Calculated properties

When m-Hf₀.₅Zr₀.₅O₂ (space group P21/c) with substitutional Al at 6.25% and Ti at 3.12% of cation sites plus charge-compensating vacancies at 1.56% of O sites (cell and ions relaxed to zero stress, single Zr₁₅Hf₁₄Al₂TiO₆₃ SQS cell) is calculated with r2SCAN+rVV10, the average Bader charge of Al is 2.59 e, the average Bader charge of Hf is 2.72 e, the average Bader charge of Zr is 2.68 e, the average Bader charge of Ti is 2.35 e and the average Bader charge of O is -1.36 e.
We ran r2SCAN+rVV10//rev-vdW-DF2 on Ni(acac)2* + O* → Ni(acac)* + CH₃C(O)₂CHC(CH₃)O* on Ni(111) (acac: acetylacetonate) (remark: this method puts whole depositions too far uphill; its magnetic state may differ from rev-vdW-DF2's) and found that its reaction energy relative to isolated adsorbed species, without coadsorbate interactions is 1.01 eV.
When one triplet O2 molecule in HfO₂ in non-crystalline form is calculated with r2SCAN on r2SCAN+rVV10 geometries (remark: not checked against measurements; a learned potential made the glass; the search can miss sites where the gas takes an electron or reacts; for the intact gas, which may also react with the glass; may be too low, as a cell with no path isn't counted; in some cells the gas only turns or shifts at the saddle, or the gas is partly an ion, which semilocal DFT favours, or some of the gas's spin passes to the glass, or a lower path may be missing, or the top is approximate, as no saddle converged), the median activation energy of permeability for 4 model cells (peak of the lowest-barrier path across the glass, gas-phase reference) is 3.87 eV and the median Ea for diffusion (highest transition state on the easiest route through the glass vs. the most stable site, n = 4 cells) is 2.47 eV.
When a single Al adatom at a close-packed step of Ta(110) is calculated with transition-state theory on PBEsol (remark: the same calculation in r2SCAN+rVV10 missed its lab check on barriers), the ledge-diffusion hop rate per path along the step bottom at 25 °C is 1.5e+06 s⁻¹, the ledge-diffusion hop rate per path along the step bottom at 100 °C is 3e+07 s⁻¹, the ledge-diffusion hop rate per path along the step bottom at 250 °C is 8.9e+08 s⁻¹ and the ledge-diffusion hop rate per path along the step bottom at 400 °C is 5.9e+09 s⁻¹.